Simulation summary

According to r2SCAN, a Zn_Al center in Al1 Ge1 Y1 (I4/mmm, tetragonal) (1 in 10) has a substitution energy of 0.0 eV. According to BEEF-vdW, a Sc_Hf center in Au4 Hf1 Mn1 (P4/mmm, tetragonal) (1 in 4) (remark: doubtful: it includes the strain energy of another functional's geometry) has a substitution energy of -0.9 eV. According to AM05, a Sn_P center (3-fold site) in Ba1 P3 (C2/m, monoclinic) (1 in 24) (remark: doubtful: it includes the strain energy of another functional's geometry) has a substitution energy of 1.1 eV. At the r²SCAN+SOC level, As substituting for Te (3-fold site) in BaScAuTe3 (Cmcm) (1 in 18) (remark: doubtful: it includes the strain energy of another functional's geometry) shows a substitution energy of 0.8 eV. According to rVV10, an Ag_Sb center in tetradymite-type Sb₂SeTe₂ (R3̄m, rhombohedral) (1 in 14) (remark: doubtful) has a substitution energy of 0.9 eV. At the PBEsol level, a Se_P center in ordered CdSiP₀.₅As₁.₅ (C2, monoclinic) (1 in 4) shows a substitution energy of 0.6 eV. At the SG4 level, La substituting for Y (14-fold site) in Y5Pd4In (P4/mmm) (1 in 20) (remark: doubtful: it includes the strain energy of another functional's geometry) shows a substitution energy of 0.4 eV. At the r²SCAN+D3(BJ) level, a Ta_Nb center (site 1 of 3) in ordered NbS₀.₅Se₁.₅ (P6̄m2, hexagonal) (1 in 12) shows a substitution energy of 0.0 eV. According to PBEsol, a Hf_Ti center in Nb1 Sn1 Ti2 (P4/mmm, tetragonal) (1 in 16) has a substitution energy of 0.3 eV. At the HSE06 level, a W_Zn center in wurtzite ZnSe (P6₃mc, hexagonal) (1 in 18) (remark: doubtful: it includes the strain energy of another functional's geometry) shows a substitution energy of 5.1 eV. At the N12 level, a Ta_Ca center (16-fold site) in Ca3 Ga9 Pt2 (C2/m, monoclinic) (1 in 6) (remark: doubtful: it includes the strain energy of another functional's geometry) shows a substitution energy of 2.3 eV. According to PET-MAD-S 1.6 (machine-learned potential), a Hf_Lu center in Bi1 Lu1 O6 Sr2 (P2₁/c, monoclinic) (1 in 4) has a substitution energy of -1.1 eV.